- NbWMo2S8 (Pmm2), neutral W on the Mo site (site 2 of 2), 24-atom cell, from the pure elements: PET-OMAD-S (machine-learned potential) (remark: doubtful: it includes the strain energy of another functional's geometry) formation energy 0.17 eV
- Y2TaNbO8 (C2), neutral Y vacancy (site 2 of 2), 24-atom cell, from the pure elements: WC (remark: doubtful: it includes the strain energy of another functional's geometry) formation energy 15.19 eV
- W3MoSi8 (P2/m), neutral C at an interstitial site, 24-atom cell, from the pure elements: PBEsol formation energy 4.41 eV
- MoSeTe (P-6m2), neutral Se-on-Te antisite, 24-atom cell, from the pure elements: LDA (remark: doubtful: it includes the strain energy of another functional's geometry) formation energy -0.59 eV
- InGaS3 (R32), neutral S self-interstitial, 30-atom cell, from the pure elements: PET-MAD-S 1.6 (machine-learned potential) formation energy 1.48 eV
- AuGaGeTe4 (I-4), neutral Ge vacancy, 35-atom cell, from the pure elements: LDA (remark: doubtful: it includes the strain energy of another functional's geometry) formation energy 2.38 eV
- Ge5SiN8 (Pm), neutral N vacancy (site 2 of 8), 28-atom cell, from the pure elements: PET-OMat-S (machine-learned potential) formation energy 2.91 eV
- CdInAlO4 (R3m), neutral O vacancy (site 3 of 4), 28-atom cell, from the pure elements: PBE formation energy 5.21 eV
- Ti6GaBSb (P-6), neutral H at an interstitial site, 27-atom cell, from the pure elements: SCAN (remark: doubtful: it includes the strain energy of another functional's geometry) formation energy -0.78 eV
- GaAl5P3As3 (P3m1), neutral P self-interstitial, 48-atom cell, from the pure elements: r²SCAN formation energy 3.49 eV
- RuCuAl4 (I422), neutral Ru vacancy, 24-atom cell, from the pure elements: MACE-MPA-0 (machine-learned potential) formation energy 2.71 eV
- SnSi3 (P-6m2), neutral Sn vacancy, 32-atom cell, Si-rich: PBE formation energy 1.94 eV
- NbMo2SnS8 (P-6m2), neutral Mo vacancy, 36-atom cell, from the pure elements: PBE+D3(BJ) formation energy 6.22 eV
- GaNbS2Se2 (Pm), neutral Ga vacancy, 24-atom cell, from the pure elements: RPBE (remark: doubtful: it includes the strain energy of another functional's geometry) formation energy 2.01 eV
- HfZrN (Pmn2_1), neutral Zr vacancy, 24-atom cell, from the pure elements: r²SCAN formation energy 3.96 eV
- In4P2AsSb (Amm2), neutral In on the Sb site, 32-atom cell, from the pure elements: r²SCAN formation energy 1.52 eV